When Pb₃V₂O₇ (space group I4/mmm, No. 139) is calculated with r2SCAN, the density of states within about 0.4 eV of the Fermi level is 0.330 states/eV per atom, the spin polarisation near the Fermi level is 98.48 % and the largest spin moment on one atom is 1.048 μB.
When InSnBi (space group Pnma) is calculated with AM05, the density of states within about 0.4 eV of the Fermi level is 0.530 states/eV per atom.
We ran PBEsol on Sm₂CrMoO₈ (space group I4̄m2, No. 119) and found that its density of states within about 0.4 eV of the Fermi level is 1.371 states/eV per atom, its spin polarisation near the Fermi level is 97.84 % and its largest spin moment on one atom is 5.283 μB.
We ran r2SCAN+SOC on LaScNb₂Si₂ (space group Ima2, No. 46) (lattice parameters set to LuScNb₂Si₂ values) and found that its density of states within about 0.4 eV of the Fermi level is 0.682 states/eV per atom.
We ran PBEsol on NpNi₂Si₂ (space group I4/mmm, No. 139) ((110)-plane biaxial strain: +2.25%) (remark: doubtful: the average over energy may be far from the value at the Fermi level itself, and can even change the other way) and found that its density of states within about 0.4 eV of the Fermi level is 1.649 states/eV per atom.
We ran LDA on CaGaPb (space group P6₃/mmc, No. 194) and found that its density of states within about 0.4 eV of the Fermi level is 0.174 states/eV per atom.
We ran r2SCAN on Cd₄Cu₂S₅O (space group C2/m, No. 12) and found that its density of states within about 0.4 eV of the Fermi level is 0.176 states/eV per atom.
We ran MS2 on MnFeCoNi (space group Pmmm, No. 47) and found that its density of states within about 0.4 eV of the Fermi level is 0.807 states/eV per atom, its spin polarisation near the Fermi level is -4.95 % and its largest spin moment on one atom is 3.030 μB.
We ran PBEsol on BaV₄O₆ (space group P4/mmm, No. 123) (lattice parameters set to BaNb₄O₆ values) and found that its density of states within about 0.4 eV of the Fermi level is 0.541 states/eV per atom, its spin polarisation near the Fermi level is 22.89 % and its largest spin moment on one atom is 0.986 μB.
We ran LDA on BaRhSi (space group P2₁3, No. 198) (biaxially strained by -3% in the (110) plane, cell otherwise fixed) and found that its density of states within about 0.4 eV of the Fermi level is 0.699 states/eV per atom.
When PbGe₁₄Si (space group P3m1, No. 156) (at 1 gigapascals) is calculated with r2SCAN+rVV10, the density of states within about 0.4 eV of the Fermi level is 0.100 states/eV per atom.
We ran LDA (VWN) on Mg₆RhPt₅ (space group Cmmm, No. 65) (-4.5% [010] uniaxial strain) and found that its density of states within about 0.4 eV of the Fermi level is 0.272 states/eV per atom.
We ran HSE06 on HfRhPb (space group Pnma, No. 62) (lattice parameters set to HfRhGe values) and found that its density of states within about 0.4 eV of the Fermi level is 0.361 states/eV per atom.
When WPd₉Au₂ (space group I4/mmm, No. 139) is calculated with PBEsol (remark: doubtful), the density of states within about 0.4 eV of the Fermi level is 0.912 states/eV per atom.
When Ba₂CoPO₆ (space group Fm3̄m, No. 225) (spin-polarized, FM) is calculated with PBEsol, the density of states within about 0.4 eV of the Fermi level is 0.402 states/eV per atom, the spin polarisation near the Fermi level is -86.77 % and the largest spin moment on one atom is 2.768 μB.
We ran optB86b-vdW on TaTiW2 (space group Fm-3m) and found that its density of states within about 0.4 eV of the Fermi level is 1.156 states/eV per atom.